## FeZr₂₃N₁₂ (space group Pmm2)
DFT (r2SCAN) results
largest site-resolved magnetic moment: 2.96 μ_B
magnetization: 0.00 T
absolute DOS spin polarization at EF: 0.00 %
energy change from FM to the most stable non-FM ordering: -28 meV per magnetic atom

## Zn₂V₄O₉ (space group C2/c)
r2SCAN+U results
remark: the magnetic order is undecided
largest site-resolved magnetic moment: 1.47 μ_B
magnetization: 0.00 T
energy change from FM to the most stable non-FM ordering: -5 meV per magnetic atom

## Cs₃BaEu₄Mo₈O₃₂ (space group F222)
DFT (r2SCAN) results
remark: the magnetic order is undecided
largest site-resolved magnetic moment: 6.13 μ_B
magnetization: 0.38 T
absolute DOS spin polarization at EF: 100 %
energy change from FM to the most stable non-FM ordering: 0.0 meV per magnetic atom

## Fe5GeB2 (space group I4/mcm)
DFT (r2SCAN) results
largest site-resolved magnetic moment: 2.63 μ_B
magnetization: 1.65 T
absolute DOS spin polarization at EF: 44 %
energy change from FM to the most stable non-FM ordering: 23 meV per magnetic atom

## FeNi₈ (space group C2/m)
DFT (r2SCAN) results
largest site-resolved magnetic moment: 3.10 μ_B
magnetization: 1.05 T
absolute DOS spin polarization at EF: 65 %
energy change from FM to the most stable non-FM ordering: 40 meV per magnetic atom

## Ba₇Cu₂₄ZnO₃₂ (space group Fmm2)
DFT-PBEsol results
remark: the magnetic order is undecided
largest site-resolved magnetic moment: 0.27 μ_B
magnetization: 0.00 T
absolute DOS spin polarization at EF: 0.00 %

## AuHf12Sn3O32 (space group P1)
DFT (r2SCAN) results
remark: the magnetic order is undecided
largest site-resolved magnetic moment: 0.37 μ_B
magnetization: 0.02 T
energy change from FM to the most stable non-FM ordering: 0.0 meV per magnetic atom

## EuMoO4 (space group I41/a)
hybrid DFT (HSE06) results
remark: the magnetic order is undecided
largest site-resolved magnetic moment: 6.80 μ_B
magnetization: 0.93 T
energy change from FM to the most stable non-FM ordering: 0.0 meV per magnetic atom